Task: estimate the DD-PBE0 result for absorbed moisture (a single H2O, molecular or as two -OH groups) in amorphous indium-gallium-zinc oxide with a metal atom ratio of 4:1:1 (mean over sites beside voids, Fermi level at the conduction band minimum, against water vapour) (remark: a learned potential made the glass; not checked against measurements, and a related check on crystals missed; without dispersion).
Answer: formation energy (charge 0, as two hydroxyls) -1.19 eV and formation energy (charge 0, as a whole molecule) -0.50 eV

Q: What does HSE06 on r²SCAN geometries give for an O atom (bonded to 2 In and 2 Zn; 2.94 Å from the defect) at interstitial H (charge -1; as a hydroxyl; nearest metals Zn at 2.3 Å, Zn at 2.5 Å, Zn at 2.6 Å, In at 2.9 Å and Zn at 2.9 Å) in non-crystalline In–Ga–Zn oxide with [In]:[Ga]:[Zn] = 1:1:2 (remark: such values missed their lab check; a learned potential made the glass; it may ionize in a larger cell; metals trap two of the electrons, and in HSE06 such forms are almost never as stable as charge +1; includes a lasting rearrangement of the glass)?
A: The ¹⁷O NMR quadrupolar coupling parameter C_Q is -2.57 MHz.

Q: What does B2GP-PLYP-D3(BJ)//ωB97X-D3(BJ) give for the gas-phase dissociative ionization e⁻ + GaMe2(NCO) → GaMe2⁺ + NCO + 2 e⁻ (remark: not checked against measurements)?
A: The 0 K thermochemical threshold energy is 10.71 eV.

Q: What does transition-state theory on rev-vdW-DF2//r²SCAN+rVV10 give for the reaction SiMe(NMe2)3 → SiMe(NMe2)2* + NMe2* (SiMe(NMe2)3 = tris(dimethylamino)(methyl)silane) on clean TiN (100) facet (lateral cell area 1.16 nm², under 10 Pa of gas) (remark: this method missed its lab check on sticking probabilities; the product can fall back, so it assumes a further step that takes 1 s)?
A: The log10 of net reaction events per site per second at 150 °C, disregarding competing reactions is -8.5, the log10 of net reaction events per site per second at 250 °C, disregarding competing reactions is -10.4, the log10 of net reaction events per site per second at 350 °C, disregarding competing reactions is -11.7 and the log10 of net reaction events per site per second at 450 °C, disregarding competing reactions is -12.6.

Task: estimate the r²SCAN+rVV10 result for a free-standing (-101) film of 7 cation layers cut from monoclinic (P21/c) HfO2 (bare) (remark: not checked against measurements).
Answer: average metal–oxygen bond distance for surface O bonded to 2 cations 2.01 Å, mean net Bader charge of surface O coordinated to 2 metal atoms -1.27 e, average metal–oxygen bond distance for surface O bonded to 3 cations 2.10 Å and mean net Bader charge of surface O coordinated to 3 metal atoms -1.30 e

Q: What does ωB97M-V//ωB97X-D3(BJ) give for gaseous PtI3 (name: platinum triiodide) (remark: not checked against measurements; probably a little low, as the bonds to iodine come out too short)?
A: The vertical first electron affinity is 3.81 eV.

Task: estimate the transition-state theory with Eckart tunneling on PW6B95-D3(BJ)//ωB97X-D3(BJ) result for the gas-phase insertion TiCpCl3 + SiCl2 → Ti(SiCl3)CpCl2 (remark: the same calculation in ωB97M-V missed its lab check on rates; overstated, as the saddle lies below the reactants; may be far slower at low pressure).
Answer: decadic logarithm of the reaction rate constant in cm³ per molecule per second at 100 °C in the high-pressure limit -13.5, decadic logarithm of the reaction rate constant in cm³ per molecule per second at 200 °C in the high-pressure limit -14.1, decadic logarithm of the reaction rate constant in cm³ per molecule per second at 300 °C in the high-pressure limit -14.4 and decadic logarithm of the reaction rate constant in cm³ per molecule per second at 400 °C in the high-pressure limit -14.7

Task: estimate the r²SCAN molecular dynamics result for one impact of a neutral 25 eV H atom on bare W(110) (incident along the normal, aimed at a point 0.1 Å from the highest W atom, on a line that passes 0.10 Å from W at the top and 1.48 Å from W 2.1 Å below the top, slab at 0 K, depths below the host's highest atom, negative above it) (remark: one trajectory, not a mean; leaves out the loss to the electrons, which may be larger).
Answer: PE gain (t = 5.3 fs) -2.24 eV, PE gain (t = 6.1 fs) -1.13 eV and PE gain (t = 46.4 fs) 0.34 eV

Task: estimate the r²SCAN + Boltzmann transport with electron-phonon scattering result for epsilon-Cu3Sn (Pmmn) (axes a < c < b) (remark: this method missed its lab check).
Answer: electrical resistivity due to phonon scattering at 295 K, current along a 5.40 μΩ-cm, b-axis phonon-limited resistivity at 295 K 6.16 μΩ-cm, phonon-limited electrical resistivity along c at 295 K 6.89 μΩ-cm, electron-phonon resistivity ρ_e-ph at 295 K (inverse of the orientationally averaged conductivity) 6.09 μΩ-cm and λ_mfp at 295 K, from ρλ/ρ_e-ph 15.9 nm

Task: estimate the rev-vdW-DF2 result for the band of the Si-Si stretch of Si bonded to three C and Si (mixed with the motion of the slab's own bonds; one mode per cell) at the reacting site after the step Si-H* + SiMe3(NMe2) → Si-SiMe3* + HNMe2 on Si(111):H with one H on every atop site (1.2 nm² supercell) (remark: the product may have lower forms; less sure, as it couples to atoms that were held).
Answer: harm. freq. 409 cm-1

Task: estimate the PBE0-D3(BJ) result for gaseous MoF3Cl2.
Answer: dipole moment μ 0.40 D, ε_HOMO -7.98 eV, theoretical HOMO–LUMO gap 3.08 eV, zero-point vibrational energy 25.5 kJ/mol, standard-state entropy at 298 K 383 J/(mol K) and harmonic wavenumber of the strongest infrared band 736 cm-1

Task: estimate the PBE0-D3(BJ)//ωB97X-D3(BJ) result for the gas-phase DEA pathway of Ni(NH₂)₂ with Ni(NH₂)⁻ as the ionic fragment and NH₂ as the neutral fragment (remark: not checked against measurements; a ground state's spin is unsure).
Answer: 0 K thermochemical threshold energy 2.55 eV

Task: estimate the ωB97M-V//ωB97X-D3(BJ) result for gaseous InH(NMe2)⁻ (anion of: (dimethylamido)hydridoindium).
Answer: spin multiplicity of the lowest electronic state 1

Q: What does r²SCAN give for polar orthorhombic ZrO₂ (space group 29) with cation-site Ca at 3.12% and compensating O vacancies on 1.56% of the O sublattice ((001) thin film, in-plane biaxial strain +2%, one Zr₃₁CaO₆₃ quasirandom supercell, homogeneous ferroelectric switching along the Pbcm path in which O²⁻ penetrates the cation planes) (remark: the same calculation in r2SCAN+rVV10 missed its lab check; real films switch at far lower fields)?
A: The intrinsic E_c from the steepest slope of the path (forward) is 15.4 MV/cm and the theoretical intrinsic coercivity from the steepest slope of the polarization-reversal path, backward is 15.3 MV/cm.

Task: estimate the transition-state theory on r²SCAN+rVV10 result for the reaction Ru(tmm)(CO)3 → C7H5O3Ru* + H* (by C-H scission; Ru(tmm)(CO)3 = tricarbonyl(trimethylenemethane)ruthenium) at a full inhibitor layer of acetic acid (bound by AcOH → C2H3O2* + ½ H2; 6.8 per nm²) on bare Co(0001) surface (lateral cell area 1.47 nm², under 10 Pa of gas) (remark: not checked against measurements; an unconfirmed saddle; the inhibitors move aside, over an unknown barrier; with estimated vibrations).
Answer: log10 of the pre-exponential factor for the reaction from the adsorbed state in s⁻¹ at 250 °C 12.2 and log10 of the rate constant from the adsorbed state in s⁻¹ at 250 °C -12.8

Task: estimate the harmonic transition-state theory on RPBE//rev-vdW-DF2 result for CH₃CH₂CH₃* → CH₃CH₂CH₂* + H* on Cu(111) (remark: the reactant is unbound in this method, so this means little).
Answer: log10 of the forward rate coefficient in s⁻¹ at 200 °C -5.7, log10 of the forward rate coefficient in s⁻¹ at 300 °C -2.7 and log10 of the forward rate coefficient in s⁻¹ at 400 °C -0.5